AgAuSc2O4 (space group P2/c) by r2SCAN+rVV10 => magnetic moment per atom 0.00 μB per atom